DFT results

With harmonic transition-state theory on r2SCAN+rVV10//rev-vdW-DF2, we obtain for the reaction Ta(CH3O)(NH)* → Ta(CH3O)N* + H* on N-terminated ε-TaN(10-11) (remark: the same calculation in rev-vdW-DF2 missed its lab check on barriers) a log10 k_f(200 °C) in s⁻¹ of 5.8, a log10 k_f(300 °C) in s⁻¹ of 7.1, a log10 k_f(400 °C) in s⁻¹ of 8.0 and a log10 of the reverse rate constant in s⁻¹ at 300 °C, per site at unit coverages of -0.1. Calculations on a Si atom (in Cl4Si2; bonded to 3 Cl and Si, and to N of the surface) of the adsorbed product of the step N-H* + N-Si(SiCl3)Cl2* → (N)2Si(SiCl3)Cl* + HCl (earlier: Si2Cl6 binds at N-H and loses Cl as HCl; SiCl3 = trichlorosilyl) on β-Si₃N₄ (0001) with surface densities of 6.0 nm⁻² for NH₂ and 6.0 nm⁻² for NH (coverage 0.67 per nm²) with r2SCAN+rVV10 (remark: the product may have lower forms) yield a shortest Si–Cl bond length of 2.09 Å, a maximum bond distance r_max(Si–Cl) of 2.17 Å, a d(Si–Si) of 2.35 Å, an adsorbate–surface Si–N bond length of 2.07 Å and a perpendicular height above the outermost heavy atom of the adsorbate-free substrate of 1.7 Å. Calculations on an O atom (bonded to C, and to Si of the surface) of intact adsorbed acetic acid on bare NiSi(010), in the setting Pnma, whose b is the shortest axis (coverage 0.89 per nm²) with PBEsol ΔSCF on r2SCAN+rVV10 geometries (remark: its lab check passed, but had no case like this; the thin slab distorts; the surface is metastable, as it has a lower form; at best metastable, as a reacted form is lower) yield a BE(O 1s) relative to the Fermi edge with single-line experimental calibration of 531.75 eV. With BEEF-vdW on rescaled rev-vdW-DF2 geometries, we obtain for substitutional B on the Ti site 1.3 Å below the Si-terminated C49-TiSi₂(021) surface (axes a < c < b, B relaxes off the site) (remark: the same calculation in rev-vdW-DF2 missed its lab check on pure metals; the real surface would probably be partly covered by its own adatoms; a host atom moved far off its site; metastable, as a structure with a displaced host atom lies lower; reference state: a host atom moved far off its site) an energy of the impurity at this site relative to the same kind of site 4.5 Å deep (negative means more stable here) of -0.87 eV. With DFT (PBEsol), we obtain for S_O in wurtzite BeO (neutral) a S-Be bond length (3 nearest Be atoms) of 1.90 Å, a radial force constant k_r between S and each of its 3 nearest Be neighbours of 12.2 eV/Å², a S–Be distance (4th nearest Be atom) of 1.93 Å and a spring constant along the line from sulfur to the 4th closest beryllium atom of 10.2 eV/Å². Calculations on a freestanding 1.98-nm-diameter nanowire oriented along the [110] direction of Al (space group Fm3̄m, cubic) (55 atoms per repeat, 300 K, current along the wire) with RPBE on rescaled r2SCAN geometries (remark: not checked against measurements) yield a ballistic conductance G_b of 39.1 G₀, a specific ballistic conductance G_b/A of 0.944 ×10¹⁵ S/m², an area-normalized ballistic conductance relative to bulk of 0.655 and a σ/σ_bulk (same constant τ) of 0.432. With HSE06 ΔSCF on HSE06+D3(BJ) geometries, we obtain for an O atom (bonded to 4 Sn at 2.18 to 2.24 Å; 7.6 Å into the SnO from the interface) in a stack of amorphous-Al₂O₃/SnO(001) stack (remark: atoms' shifts narrowly missed their lab check; one small model of the interface) an O 1s binding energy shift relative to the average inside the SnO layer of 0.00 eV. With optB88-vdW//rev-vdW-DF2, we obtain for Ru(CH₂CHCHCH)* → Ru* + CH₂CHCHCH* on the Ru(101̄5) surface (remark: this method puts whole depositions too far uphill) a reaction energy for separately adsorbed reactants and products of 0.52 eV.